Simulation summary

rigid-ion Morse (force field) run on CaZn3O4 in P3m1 finished: cell volume per atom = 13 Å³ per atom